Calculated properties

r²SCAN+rVV10 on rescaled r²SCAN geometries predicts that the sulfur interstitial (S(i)) in platinum [Fm-3m] (most stable site, S taken from S2 gas) (remark: not checked against measurements; run without spin, though r2SCAN would give the crystal moments; the small cell strains the interstitial, raising its energy) has a solution energy without ZPE correction of 1.81 eV and a dissolution energy with r2SCAN zero-point correction of 1.87 eV.

PBE0-D3(BJ)//ωB97X-D3(BJ) predicts that the gas-phase ion-pair formation e⁻ + MnCp(CO)(NCMe) → Mn(CO)(NCMe)⁺ (rearranged) + Cp⁻ + e⁻ (NCMe: acetonitrile) (remark: not checked against measurements; a ground state's spin is unsure) has a thermochemical threshold at 0 K of 6.63 eV.

DFT-r2SCAN predicts that a Zn atom (bonded to 4 O; 3.83 Å from the defect) at an O vacancy (charge +2; the missing O was bonded to 3 In and 1 Zn; nearest metals In at 2.2 Å, Zn at 2.2 Å, In at 2.5 Å, In at 2.5 Å and Zn at 3.2 Å) in indium zinc oxide (amorphous, 1 In per 2 Zn) (remark: such values missed their lab check; a learned potential made the glass; includes a lasting rearrangement of the glass) has a C_Q(⁶⁷Zn) of 20.8 MHz and an asymmetry parameter of the nuclear quadrupole interaction of 0.75.

r²SCAN ΔSCF predicts that a Ga atom (with a share of the trapped electrons; neighbours O at 1.87, 1.89 and 1.94 Å; nearest metal Ga at 2.40 Å; 1.61 Å from the defect) at an O vacancy (charge 0; the missing O was bonded to 2 Ga and 1 Zn; nearest metals Ga at 1.6 Å, Ga at 1.7 Å, Zn at 2.6 Å, Ga at 3.0 Å and Ga at 3.3 Å) in gallium zinc oxide (amorphous, 5 Ga per 1 Zn) (remark: not checked against measurements; a learned potential made the glass) has a XPS chemical shift ΔEb of the Ga 2p level relative to its mean in the defect-free film of -0.28 eV.

HSE06 on r²SCAN+rVV10 geometries gives rs-GaN with 8.33 cation% Mg and 4.17 cation% Ta (stress-free, one quasi-random Ga42Mg4Ta2N48 cell) (remark: this method missed its lab check) a theoretical bandgap energy (counting any defect levels) of 2.35 eV.

RPBE//rev-vdW-DF2 predicts that COOH adsorbed on Ir(111) precovered with 1.9 (Cp) per nm² (1.61 nm² cell) (remark: the same calculation in rev-vdW-DF2 missed its lab check on clean surfaces; the layer has a lower arrangement that the search missed) has a reaction energy to form it from the gases H2O, CH4 and H2 of 2.02 eV.

r²SCAN+rVV10 gives one Re atom on a free-standing octahedral (1T) SnS2 monolayer missing one S atom from its upper face (remark: not checked against measurements; a trap on the path costs more to leave; from below, a trap on the path costs more to leave) an activation energy for passing through the sheet from above, starting from the landing site of 0.94 eV and a crossing barrier from the lower face to the upper face, with the landed adatom as initial state of 1.57 eV.

rev-vdW-DF2 predicts that the reaction CoCp(CO)2* → Co(cyclo[CCHCHCHCH])(CO)2* + H* on Co/Si-terminated CoSi(100) precovered with 1.9 (Cp) per nm² (1.56 nm² cell) (remark: this method missed its lab check on clean surfaces' barriers; an adsorbed state may be short-lived) has an ETS − EIS, with the adsorbed reactant as initial state of 0.32 eV.

PBEsol at r²SCAN's lattice gives a pair made of substitutional nitrogen on the oxygen site and substitutional lanthanum on the hafnium site (NO–LaHf) in hafnium dioxide [Pca21] (charge +1, at a 3-fold site of O, C1 symmetry, local vibrational mode: the only one, mainly a stretch of O-N) (remark: its lab check passed, but had no case like this) an ω_harm of 1011 1/cm.

ωB97M-V//ωB97X-D3(BJ) predicts that the gas-phase protolysis CuI + H2O2 → Cu(OOH) + HI (remark: this method missed its lab check on transition metals' reaction enthalpies) has an enthalpy change from reactants to products at 298 K of 157.4 kJ mol⁻¹, a Gibbs free energy of reaction at 100 °C and 1 bar of 154.4 kJ mol⁻¹, a Gibbs free energy of reaction at 200 °C and 1 bar of 153.4 kJ mol⁻¹, a Gibbs free energy of reaction at 300 °C and 1 bar of 152.3 kJ mol⁻¹ and a Gibbs free energy of reaction at 400 °C and 1 bar of 151.1 kJ mol⁻¹.

CCSD(T)//ωB97X-D3(BJ) predicts that the gas-phase dissociative electron attachment e⁻ + Ta(NtBu)F → Ta(NtBu)⁻ + F (remark: not checked against measurements; spin-contaminated) has a thermochemical threshold at 0 K of 5.60 eV.

ωB97M-V/SMD//B3LYP-D4 with no outer waters gives the uncharged aqueous species [Te(H2PO4)(OH)3] (seesaw, singlet, ligand bound by 1 phosphoryl O, protonated at phosphoryl O ×2; ligand, in any protonation state: phosphate) a Te–O (ligand phosphoryl) Wiberg bond order of 0.37, a lowest Te–OH Wiberg bond index of 0.70 and a maximum Te–OH Wiberg bond index of 0.74.

LDA on r²SCAN+rVV10 geometries gives an orthorhombic (Pca2_1) Hf0.5Zr0.5O2(001) ferroelectric capacitor with Mo(110) electrodes at zero bias (8 cation planes thick, ordered alloy, bcc Mo strained to fit the film, single domain, polarization counted from cubic fluorite, with Sn in place of all the outermost cations at its top interface, polarized toward the top interface) (remark: not checked against measurements; an interface reacted) an Ez in the film (+z along the out-of-plane polarization) of 1.1 MV/cm.

HISS + transition-state theory with a kT/h prefactor predicts that a Si dangling bond back-bonded to three O atoms near the interface of SiO2 on Si0.75Ge0.25(110) strained to Si (4.3 Å into the amorphous SiO2 from interface 2, total charge 0, reaction: Si-H + H′2 → Si-H′ + HH′) (remark: one path at one site in one model; the same calculation in HSE06 missed its lab check) has a lg(kf/s⁻¹), ZPE-corrected, at 125 °C of -21.9, a lg(kf/s⁻¹), ZPE-corrected, at 400 °C of -7.4, a log10 of the ZPE-corrected reverse rate constant in s⁻¹ at 125 °C of -20.6 and a log10 of the ZPE-corrected reverse rate constant in s⁻¹ at 400 °C of -6.7.

transition-state theory with Eckart tunneling on CCSD(T)//ωB97X-D3(BJ) predicts that RhCl(CO)2 + GeH4 → RhH(CO)2 + GeH3Cl (gas-phase ligand exchange) (remark: not checked against measurements; overstated, as the saddle lies below the reactants; its basis overbinds saddles with such heavy atoms, so the barrier is probably too low) has a log₁₀ of the rate coefficient in cm³ molecule⁻¹ s⁻¹ at 100 °C in the high-pressure limit of -11.3, a log₁₀ of the rate coefficient in cm³ molecule⁻¹ s⁻¹ at 200 °C in the high-pressure limit of -10.9, a log₁₀ of the rate coefficient in cm³ molecule⁻¹ s⁻¹ at 300 °C in the high-pressure limit of -11.1 and a log₁₀ of the rate coefficient in cm³ molecule⁻¹ s⁻¹ at 400 °C in the high-pressure limit of -11.3.

transition-state theory with Eckart tunneling on PBE0-D3(BJ)//ωB97X-D3(BJ) gives the gas-phase proton-transfer reaction WBr4F + HF → WBr3F2 + HBr (remark: the same calculation in ωB97M-V missed its lab check on rates; strong spin-orbit coupling is left out) a log₁₀ of the rate coefficient in cm³ molecule⁻¹ s⁻¹ at 100 °C in the high-pressure limit of -15.0, a log₁₀ of the rate coefficient in cm³ molecule⁻¹ s⁻¹ at 200 °C in the high-pressure limit of -14.6, a log₁₀ of the rate coefficient in cm³ molecule⁻¹ s⁻¹ at 300 °C in the high-pressure limit of -14.3 and a log₁₀ of the rate coefficient in cm³ molecule⁻¹ s⁻¹ at 400 °C in the high-pressure limit of -14.0.